Computed values

W2Mo2RuRhCo10 (space group Imm2) / WC (remark: doubtful: it includes the strain energy of another functional's geometry) / WMoRhCo5–WMoRuCo5 mixing energy (Amm2 endmembers as reference): 0.403 meV atom⁻¹